Task: estimate the r2SCAN+rVV10 result for a Cl atom (in Cl5Si2; bonded to Si; accepting an H bond from O) of the adsorbed product of the step O-H* + Si2Cl6 → O-Si(SiCl3)Cl2* + HCl (SiCl3 = trichlorosilyl) on (010) β-Ga2O3 hydroxylated to 5.8 bridging and 5.8 terminal OH/nm² (at a coverage of 0.73/nm²) (remark: the product may have lower forms).
Answer: d(Cl–Si) 2.32 Å, H···A contact length of the accepted hydrogen bond (D = O) 2.60 Å and vertical position with respect to the top non-H surface atom prior to adsorption 1.4 Å